DFT results

r²SCAN+rVV10//rev-vdW-DF2 gives solid Ti2(thd)2(OiPr)6 (molecular crystal, space group P-1, 1 formula unit per primitive cell, hypothetical packing copied from the Hf analogue, an ordered model of a disordered crystal) (remark: the same calculation in rev-vdW-DF2 missed its lab check on differences between like compounds; melting and decomposition are ignored; a very soft mode may overstate the entropy and pressure) a vapour pressure at 25 °C expressed as log₁₀(p/Pa) of -9.4, a vapour pressure at 125 °C expressed as log₁₀(p/Pa) of -1.6, a vapour pressure at 175 °C expressed as log₁₀(p/Pa) of 0.9, a vapour pressure at 225 °C expressed as log₁₀(p/Pa) of 2.9 and a sublimation temperature at 1 Torr vapor pressure of 477 K.
r²SCAN predicts that brittle cleavage along a (111) sheet of P solutes occupying Al lattice sites in Al (space group #225) (3.63 P per nm² or 1 per 4 primitive cells of the plane, neutral cell, cut between atomic planes 2.30 Å apart, with P in the crystal before cleaving) (remark: estimated from the stress that remains) has an out-of-plane expansion at the sheet of -0.03 Å.